Computed values

r²SCAN gives ordered Hg₀.₅Mg₀.₅S [R3m] a formation energy of -0.91 eV per atom.
MS1 gives CdMgO2 [I-42d] (remark: doubtful: it includes the strain energy of another functional's geometry) a formation energy of -1.88 eV per atom.
HSE predicts that K₂ScTlCl₆ [R3] (R3 chemical order, 80% hetero-pairs) has a formation energy of -2.00 eV per atom.
DFT-LDA predicts that Tl₂Ni₃Se₄ [Fmmm] (remark: doubtful: it includes the strain energy of another functional's geometry) has a formation energy of -0.28 eV per atom.